Q: What does r²SCAN+U give for Cr8O21 in #2?
A: The volume is 14.0 A^3/atom.